Simulation summary

diamond cubic silicon in Fd-3m, Li<sub>i</sub>-Pt<sub>Si</sub> associate, net charge -1, S = 1 spin state, roughly Cs-symmetric / DD-PBE0 on HSE06 geometries (remark: the ground state is unsure; sensitive to the k-mesh) / net unpaired spin on all lithium atoms combined: 0.04 electrons / net unpaired spin on all platinum atoms combined: 0.44 electrons / net unpaired spin on all silicon atoms combined: 1.52 electrons